First-principles data

TlLa in Pm-3m, #221 (at the lattice parameters of CaTl) was studied in vdW-DF, where its density of states within about 0.2 eV of the Fermi level equals 0.898 states/eV per atom and its mean Fermi velocity equals 2.920 10⁵ m/s. hexagonal WC in P-6m2, #187 ((0001) in-plane biaxial strain of +2%) was studied in r²SCAN, where its phonon-limited resistivity at 300 K equals 14.9 μΩ cm. In the lab, unstrained WC (WC type, P-6m2) shows a resistivity of 19.2 μΩ cm. Within r²SCAN, MoWC in R3m, #160 is found to have a resistivity from phonons at 300 K (in the basal plane) of 11.90 μΩ cm, a resistivity from phonons at 300 K (along c) of 18.20 μΩ cm, an electron-phonon coupling constant λ of 0.489 and an electrons' mean free path at 300 K of 6.554 nm. hexagonal Li<sub>3</sub>Sb was studied in GGA-PBEsol, where its bulk modulus equals 30 GPa. Within PET-OMAD-S (machine-learned potential), Ti<sub>3</sub>YN<sub>4</sub> in Pm-3m, #221 is found to have an energy of formation of -1.74 eV/atom. hexagonal TiB<sub>2</sub> was studied in GGA-PBEsol (remark: doubtful), where its phonon-limited resistivity at 300 K equals 6.5 μΩ cm. When it is measured, the resistivity is 9 μΩ cm (298 K). Within GGA-PBE, rock salt SrS in Fm-3m, #225 ((001) in-plane biaxial strain of +2.4%) (remark: doubtful) is found to have a mean electron mass of 0.43 m_e. LaKS<sub>2</sub> in R-3m, #166 ((0001) in-plane biaxial strain of +3%) was studied in GGA-PBEsol, where its lowest optical phonon at the zone centre (negative if imaginary) equals 91.87 cm⁻¹, its mean lattice thermal conductivity at 300 K equals 2.738 W/(m K), its lattice thermal conductivity across the c axis at 300 K equals 3.371 W/(m K), its lattice thermal conductivity along the c axis at 300 K equals 1.473 W/(m K) and its mean lattice thermal conductivity at 300 K with a single isotope of each element equals 2.748 W/(m K).